Simulation summary

Li5CuO4 (C2/m) by r²SCAN -> formation energy -1.67 eV/atom